Calculated properties

α-cristobalite SiO2(101) with 4.9 single silanols per nm², C atom (in C8H19HfN2; bonded to H, N, C and Hf) of the adsorbed product of the step O-Hf(NEt2)3* → O-Hf(NEt2)(NEtCHMe)* + HNEt2 (earlier: Hf(NEt2)4 binds at O-H and loses NEt2 as HNEt2), coverage 0.61 per nm²; PBEsol ΔSCF on r2SCAN+rVV10 geometries (remark: its lab check passed, but had no case like this; the product may have lower forms); C 1s XPS binding energy referred to the vacuum level of the surface before adsorption and calibrated to a single measured peak 288.94 eV